Simulation summary

HSE06 hybrid DFT gives ZrNi₄Sb in F-43m, cubic a calculated band-gap energy of 0.00 eV.
DFT-LDA gives C₁₀H₁₀Cl₂HgN₆O₂ in P-1, triclinic a calculated band-gap energy of 2.28 eV.
DFT (PBEsol) gives Pb3O4 in Pbam (+1% biaxial strain in the (001) plane) a calculated band-gap energy of 0.96 eV. In experiments on unstrained Pb3O4 (red lead, P42/mbc), the band gap is 2.14 eV.
HSE06 hybrid DFT predicts that La₂TaNbO₈ in P-1, triclinic (fixed Lu₂TaNbO₈ cell) has a calculated band-gap energy of 5.25 eV.